r²SCAN run on amorphous InGaZnO4 generated with a cooling rate of 270 K/ps, O atom (bonded to 2 Ga and 2 Zn; 3.85 Å from the defect) at interstitial H (charge +1; as a hydroxyl; nearest metals Ga at 2.3 Å, Zn at 2.5 Å, Zn at 2.6 Å, Ga at 2.6 Å and Zn at 2.8 Å) (remark: not checked against measurements; a learned potential made the glass; includes a lasting rearrangement of the glass; without the cell's charged background, about 0.2 eV higher per unit of positive charge; with the core hole its sign may differ) finished: O 1s BE shift (initial state only) vs. mean O BE of the defect-free film = 0.94 eV, initial-state contribution to the O 1s binding energy shift, referenced to the same atom with no defect present = 0.12 eV